Computed values

isolated Cu_ad on Mo(110) (biaxial tension, ε = 1.5%) by r2SCAN+rVV10 → closest Mo separation at the diffusion saddle point (lowest-barrier hop) 2.48 Å, height h at the TS of the most favorable hop, above the top atom of the clean surface 1.99 Å, Bader charge in the transition state (TS) of the easiest hop -0.25 e, absolute value of the Hirshfeld-projected spin moment on the adatom, easiest-hop TS 0.00 μB